DFT results

Within DFT-HSE06, C13H11CuNO4 in Cc is found to have a calculated VBM–CBM gap of 3.09 eV.
Within DFT-r2SCAN, Y4BiN3 in P6_3/mmc is found to have an interband imaginary permittivity ε″ at 3 eV of 4.9 and an interband imaginary permittivity ε″ at 5 eV of 6.5.